HSE run on monoclinic Ba2Ca2SiGeSe8 (#6), in the unit cell of Ba2Ca2SiGeS8 finished: calculated smallest direct gap = 2.683 eV